DFT results

Pd_i diffusion in TiSi (No. 62) (b < c < a) was studied in r2SCAN meta-GGA, where its QTAIM (Bader) net atomic charge of Pd at the saddle point equals -1.34 e, its magnetic moment of Pd at the transition state equals 0 μ_B, its transition-state relaxation volume equals 24.9 Å3, its nearest palladium-titanium distance at the transition state equals 2.20 Å and its nearest palladium-silicon distance at the transition state equals 2.24 Å.
Pd on N's site in WN (Pm-3m) was studied in r2SCAN meta-GGA, where its q_Bader(Pd) equals -0.41 e, its local magnetic moment on Pd equals 0 μ_B, its relaxation volume ΔV_rel equals 9.4 Å3, its d_min(Pd-N) equals 2.33 Å and its d_min(Pd-W) equals 2.53 Å.
A surface Pd atom (bonded to 9 Pd, and to C of the adsorbate; 0.1 Å above the adsorbate-free surface's top heavy atom; one of 4 alike) beside the adsorbed product of the step CoCp(CO)2 → Co(C5H5)(CO)* + CO* on uncovered (111) face of palladium (adsorbed at a surface density of 0.95 × 10¹⁴ per cm²) was studied in r2SCAN on r2SCAN+rVV10 geometries (remark: may be in another magnetic state; the product may have lower forms), where its Q_Bader of Pd (ground state) equals 0.06 e, its QTAIM charge of Pd in the presence of the core hole, including the hole's charge equals 0.24 e and its full span of initial-state Pd 3d5/2 XPS shifts within the set of like atoms (highest − lowest) equals 0.37 eV.
Within r2SCAN meta-GGA, Pd on Nb's site in NbN (P-6m2) is found to have a q_Bader(Pd) of 0.03 e, a local magnetic moment on Pd of 0 μ_B, a relaxation volume ΔV_rel of 0.5 Å3, a d_min(Pd-N) of 2.38 Å and a d_min(Pd-Nb) of 2.80 Å.